First-principles data

- tetragonal Mg₃Cu₄Sn [I4/mmm]: PET-OMat-S (machine-learned potential) volume 15.9 Å³ per atom
- PbMgSn3Se2Te3 [Amm2], -0.5% biaxial strain in the (001) plane: DFT-r2SCAN lattice constant a 6.177 Å, lattice constant b 6.179 Å, lattice constant c 31.13 Å, density 6.307 g/cm³, mean distance to the nearest neighbour 2.940 Å, shortest distance from Sn to its first shell of neighbours 2.826 Å
- orthorhombic Sr₂RuPdZn [Imm2]: DFT-r2SCAN energy of formation -0.20 eV per atom
- rhombohedral TiRhCoGe [R3m], +1.6% biaxial (0001) strain at constant perpendicular cell length: DFT-PBEsol (remark: doubtful) hole mass (harmonic mean over directions) 0.477 m_e, energy relative to the unstrained cell 9.235 meV/atom
- K2CaBr4 [I4/mmm]: DFT-HSE06 volume 38.4 Å³ per atom
- trigonal ordered Cr₃Sn₀.₅Si₀.₅ [P3]: DFT (LDA) density of states within about 0.4 eV of the Fermi level 0.825 states/eV per atom
- ThSnS3 [P21/m]: DFT-HSE06 volume 25.1 Å³ per atom
- C4H8N2S2 [C2/c], at 4 GPa: HISS mean electron mass 1.53 electron masses